Q: What does HSE06 give for Fe_Ga–Si_Ga in α-GaN (charge +1, spin 5/2, about C1 symmetry, nucleus: Ga with 4 N at 1.94 to 1.96 Å, 3.19 Å from the atom with the most spin) (remark: the isotropic part lacks core polarization)?
A: The principal ⁶⁹Ga hyperfine value (smallest in size) is 5.06 MHz, the principal ⁶⁹Ga hyperfine value (middle in size) is 5.75 MHz and the principal ⁶⁹Ga hyperfine value (largest in size) is 8.59 MHz.